Computed values

Crystal & System & Method & Remark & Reaction threshold energy from thermochemistry at 0 K [eV] \\
\hline
gas-phase DI process e⁻ + Al(SiH3)Cl2 → 2e⁻ + AlCl2⁺ + SiH3 & - & PBE0-D3(BJ)//ωB97X-D3(BJ) & not checked against measurements & 10.85 \\
gas-phase dissociative electron attachment e⁻ + 4-FC6H4NH2 → C6H6N⁻ (SMILES Nc1cc[c]cc1) + F & parent molecule: 4-fluoroaniline & ωB97M-V//ωB97X-D3(BJ) & not checked against measurements & 4.48 \\
gas-phase ion-pair formation e⁻ + InH2(NMe3) → InH(NMe3)⁺ + H⁻ + e⁻ & - & PBE0-D3(BJ)//ωB97X-D3(BJ) & not checked against measurements & 7.65 \\
the gas-phase dissociative ionization e⁻ + MoCp2(OMe)2 → MoCp(OMe)2 + Cp⁺ + 2 e⁻ & - & ωB97M-V//ωB97X-D3(BJ) & not checked against measurements & 10.54 \\